Calculated properties

monoclinic zirconium(IV) oxide (P2_1/c), Ge-vacancy pair (GeZr–VO), charge state -2, at the O site coordinated by 3 Zr at 2.05–2.16 Å | r²SCAN (remark: the vacancy's electrons may be shared out unevenly) | Bader charge of one Zr atom 4.4 Å from the defect center: 2.65 e | Bader charge of one O atom 5.1 Å from the defect center: -1.30 e